glassy Ge₁₃Sn₁₃Si₁₁Te₆₃ | r2SCAN+rVV10 (remark: a learned potential made the glass; this method failed its lab check; its conductivities tend to be low) | vibrational thermal conductivity at 100 K in the Allen–Feldman model: 0.126 W/(m·K) | vibrational thermal conductivity at 150 K in the Allen–Feldman model: 0.130 W/(m·K) | vibrational thermal conductivity at 200 K in the Allen–Feldman model: 0.132 W/(m·K) | vibrational thermal conductivity at 250 K in the Allen–Feldman model: 0.132 W/(m·K) | vibrational thermal conductivity at 400 K in the Allen–Feldman model: 0.133 W/(m·K) | vibrational thermal conductivity at 500 K in the Allen–Feldman model: 0.134 W/(m·K)
glassy Hf₀.₅Al₀.₃₉Si₀.₁₁O₁.₄₇₅N₀.₂₂ | r2SCAN+rVV10 (remark: a learned potential made the glass; this method failed its lab check; its conductivities tend to be low) | vibrational thermal conductivity at 600 K in the Allen–Feldman model: 0.998 W/(m·K)
glassy 57.9In₂O₃–15Al₂O₃–14Ga₂O₃–13.1SnO₂ (mol%) | r2SCAN+rVV10 (remark: a learned potential made the glass; this method failed its lab check; its conductivities tend to be low) | vibrational thermal conductivity at 600 K in the Allen–Feldman model: 0.896 W/(m·K)
glassy 62.9SiO₂–14.3La₂O₃–22.9TiO₂ (mol%) | r2SCAN+rVV10 (remark: a learned potential made the glass; this method failed its lab check; its conductivities tend to be low) | vibrational thermal conductivity at 100 K in the Allen–Feldman model: 0.370 W/(m·K) | vibrational thermal conductivity at 150 K in the Allen–Feldman model: 0.497 W/(m·K) | vibrational thermal conductivity at 200 K in the Allen–Feldman model: 0.586 W/(m·K) | vibrational thermal conductivity at 250 K in the Allen–Feldman model: 0.650 W/(m·K) | vibrational thermal conductivity at 400 K in the Allen–Feldman model: 0.764 W/(m·K) | vibrational thermal conductivity at 500 K in the Allen–Feldman model: 0.805 W/(m·K)
glassy Hf₀.₆₂Zr₀.₃₈O₀.₈₅₈N₀.₇₆₁ | r2SCAN+rVV10 (remark: a learned potential made the glass; this method failed its lab check; its conductivities tend to be low) | vibrational thermal conductivity at 600 K in the Allen–Feldman model: 0.990 W/(m·K)
glassy Si₇₂N₂₈ (2.377 g/cc) | r2SCAN+rVV10 (remark: a learned potential made the glass; this method failed its lab check; its conductivities tend to be low) | vibrational thermal conductivity at 100 K in the Allen–Feldman model: 0.417 W/(m·K) | vibrational thermal conductivity at 150 K in the Allen–Feldman model: 0.582 W/(m·K) | vibrational thermal conductivity at 200 K in the Allen–Feldman model: 0.684 W/(m·K) | vibrational thermal conductivity at 250 K in the Allen–Feldman model: 0.748 W/(m·K) | vibrational thermal conductivity at 400 K in the Allen–Feldman model: 0.840 W/(m·K) | vibrational thermal conductivity at 500 K in the Allen–Feldman model: 0.866 W/(m·K)
glassy 70.1HfO₂–29.9Ta₂O₅ (mol%) | r2SCAN+rVV10 (remark: a learned potential made the glass; this method failed its lab check; its conductivities tend to be low) | vibrational thermal conductivity at 600 K in the Allen–Feldman model: 0.951 W/(m·K)
glassy 91.3SiO₂–5.4Al₂O₃–3.3P₂O₅ (mol%) | r2SCAN+rVV10 (remark: a learned potential made the glass; the cells have voids; this method failed its lab check; its conductivities tend to be low) | vibrational thermal conductivity at 600 K in the Allen–Feldman model: 1.08 W/(m·K)
glassy 90SiO₂–10MgO (mol%) | r2SCAN+rVV10 (remark: a learned potential made the glass; this method failed its lab check; its conductivities tend to be low) | vibrational thermal conductivity at 100 K in the Allen–Feldman model: 0.480 W/(m·K) | vibrational thermal conductivity at 150 K in the Allen–Feldman model: 0.675 W/(m·K) | vibrational thermal conductivity at 200 K in the Allen–Feldman model: 0.812 W/(m·K) | vibrational thermal conductivity at 250 K in the Allen–Feldman model: 0.911 W/(m·K) | vibrational thermal conductivity at 400 K in the Allen–Feldman model: 1.09 W/(m·K) | vibrational thermal conductivity at 500 K in the Allen–Feldman model: 1.15 W/(m·K)
amorphous Ge38Se54S8 | r2SCAN+rVV10 (remark: a learned potential made the glass; this method failed its lab check; its conductivities tend to be low) | vibrational thermal conductivity at 600 K in the Allen–Feldman model: 0.181 W/(m·K)
amorphous Ti40La34Al26 oxide | r2SCAN+rVV10 (remark: a learned potential made the glass; this method failed its lab check; its conductivities tend to be low) | vibrational thermal conductivity at 600 K in the Allen–Feldman model: 1.06 W/(m·K)
glassy Si₂₄Se₅₀Te₂₆ | r2SCAN+rVV10 (remark: a learned potential made the glass; this method failed its lab check; its conductivities tend to be low) | vibrational thermal conductivity at 100 K in the Allen–Feldman model: 0.110 W/(m·K) | vibrational thermal conductivity at 150 K in the Allen–Feldman model: 0.117 W/(m·K) | vibrational thermal conductivity at 200 K in the Allen–Feldman model: 0.121 W/(m·K) | vibrational thermal conductivity at 250 K in the Allen–Feldman model: 0.124 W/(m·K) | vibrational thermal conductivity at 400 K in the Allen–Feldman model: 0.128 W/(m·K) | vibrational thermal conductivity at 500 K in the Allen–Feldman model: 0.129 W/(m·K)
glassy Ge₂₈S₄₃Te₂₂Se₇ | r2SCAN+rVV10 (remark: a learned potential made the glass; this method failed its lab check; its conductivities tend to be low) | vibrational thermal conductivity at 600 K in the Allen–Feldman model: 0.154 W/(m·K)
glassy Hf₀.₈Mg₀.₁₂Sr₀.₀₈O₁.₆₄₃N₀.₁₀₅ | r2SCAN+rVV10 (remark: a learned potential made the glass; this method failed its lab check; its conductivities tend to be low) | vibrational thermal conductivity at 600 K in the Allen–Feldman model: 0.942 W/(m·K)
glassy As₄₆Si₂₁Se₃₃ | r2SCAN+rVV10 (remark: a learned potential made the glass; this method failed its lab check; its conductivities tend to be low) | vibrational thermal conductivity at 100 K in the Allen–Feldman model: 0.133 W/(m·K) | vibrational thermal conductivity at 150 K in the Allen–Feldman model: 0.143 W/(m·K) | vibrational thermal conductivity at 200 K in the Allen–Feldman model: 0.148 W/(m·K) | vibrational thermal conductivity at 250 K in the Allen–Feldman model: 0.151 W/(m·K) | vibrational thermal conductivity at 400 K in the Allen–Feldman model: 0.155 W/(m·K) | vibrational thermal conductivity at 500 K in the Allen–Feldman model: 0.156 W/(m·K)
glassy Zr₀.₆₉Hf₀.₂₄Al₀.₀₇O₀.₇₈₆N₀.₇₈₆ | r2SCAN+rVV10 (remark: a learned potential made the glass; this method failed its lab check; its conductivities tend to be low) | vibrational thermal conductivity at 100 K in the Allen–Feldman model: 0.428 W/(m·K) | vibrational thermal conductivity at 150 K in the Allen–Feldman model: 0.603 W/(m·K) | vibrational thermal conductivity at 200 K in the Allen–Feldman model: 0.733 W/(m·K) | vibrational thermal conductivity at 250 K in the Allen–Feldman model: 0.826 W/(m·K) | vibrational thermal conductivity at 400 K in the Allen–Feldman model: 0.976 W/(m·K) | vibrational thermal conductivity at 500 K in the Allen–Feldman model: 1.02 W/(m·K)
glassy Sb₂₂As₁₄Se₆₄ | r2SCAN+rVV10 (remark: a learned potential made the glass; this method failed its lab check; its conductivities tend to be low) | vibrational thermal conductivity at 600 K in the Allen–Feldman model: 0.157 W/(m·K)
glassy 65.3In₂O₃-34.7ZnO (mol%) | r2SCAN+rVV10 (remark: a learned potential made the glass; this method failed its lab check; its conductivities tend to be low) | vibrational thermal conductivity at 600 K in the Allen–Feldman model: 0.929 W/(m·K)
glassy Si₂₅Sb₁₅Se₆₀ | r2SCAN+rVV10 (remark: a learned potential made the glass; this method failed its lab check; its conductivities tend to be low) | vibrational thermal conductivity at 600 K in the Allen–Feldman model: 0.141 W/(m·K)
glassy 37Ta₂O₅–51.9TiO₂–11.1Bi₂O₃ (mol%) | r2SCAN+rVV10 (remark: a learned potential made the glass; this method failed its lab check; its conductivities tend to be low) | vibrational thermal conductivity at 100 K in the Allen–Feldman model: 0.353 W/(m·K) | vibrational thermal conductivity at 150 K in the Allen–Feldman model: 0.494 W/(m·K) | vibrational thermal conductivity at 200 K in the Allen–Feldman model: 0.598 W/(m·K) | vibrational thermal conductivity at 250 K in the Allen–Feldman model: 0.674 W/(m·K) | vibrational thermal conductivity at 400 K in the Allen–Feldman model: 0.802 W/(m·K) | vibrational thermal conductivity at 500 K in the Allen–Feldman model: 0.844 W/(m·K)
glassy Zr₀.₆La₀.₄O₁.₀₉₆N₀.₄₇ | r2SCAN+rVV10 (remark: a learned potential made the glass; this method failed its lab check; its conductivities tend to be low) | vibrational thermal conductivity at 100 K in the Allen–Feldman model: 0.414 W/(m·K) | vibrational thermal conductivity at 150 K in the Allen–Feldman model: 0.563 W/(m·K) | vibrational thermal conductivity at 200 K in the Allen–Feldman model: 0.667 W/(m·K) | vibrational thermal conductivity at 250 K in the Allen–Feldman model: 0.738 W/(m·K) | vibrational thermal conductivity at 400 K in the Allen–Feldman model: 0.845 W/(m·K) | vibrational thermal conductivity at 500 K in the Allen–Feldman model: 0.876 W/(m·K)
glassy 46.7SnO₂–17.3In₂O₃–16Ga₂O₃–20SiO₂ (mol%) | r2SCAN+rVV10 (remark: a learned potential made the glass; this method failed its lab check; its conductivities tend to be low) | vibrational thermal conductivity at 600 K in the Allen–Feldman model: 0.822 W/(m·K)
glassy 45MgO–31HfO₂–24ZrO₂ (mol%) | r2SCAN+rVV10 (remark: a learned potential made the glass; this method failed its lab check; its conductivities tend to be low) | vibrational thermal conductivity at 600 K in the Allen–Feldman model: 1.12 W/(m·K)
glassy Si₀.₅₆Al₀.₃₇Zr₀.₀₇O₁.₆₅₆N₀.₁₀₆ | r2SCAN+rVV10 (remark: a learned potential made the glass; this method failed its lab check; its conductivities tend to be low) | vibrational thermal conductivity at 600 K in the Allen–Feldman model: 1.19 W/(m·K)